Compound	Symmetry	Functional	Energy of formation [eV/atom]
Ba3SiO	R-3	r²SCAN	-1.17
TaGaSi	Cmcm	r2SCAN+D4	-0.37